Computed values

Formula; Symmetry; Theory; Elastic constant C13 [GPa]; Elastic constant C33 [GPa]; Elastic constant C44 [GPa]; VRH Poisson's ratio; Polycrystalline P-wave velocity [km s⁻¹]; Transverse sound velocity v_t of the polycrystalline aggregate [km s⁻¹]
Al2 Ga1 N4 Y1; #111; PBEsol; 140.0; 221.6; 74.58; 0.341; 7.353; 3.611